interstitial O near the interface of amorphous Al2O3 on amorphous InGa3Zn2O8, 1.9 Å into the amorphous InGa3Zn2O8 from interface 1, bonded to 2 Ga + 1 Zn at charge +1, bonded to 1 Ga + 1 In + 1 Zn at charge -2 by DFT-HSE06 (remark: one site in one model; a metastable level; includes a wider rearrangement of the stack; the defect moves or rebonds away from this site; not converged with the cell's size; its depth differs with its charge; this method missed its lab check; includes rebonding) -> ε_vert(-1→-2) − E_VBM(a-InGa3Zn2O8) 3.41 eV, relaxation energy after the vertical transition from charge -1 to -2 2.39 eV, configuration coordinate displacement ΔQ for the -1/-2 transition 26.9 amu^½ Å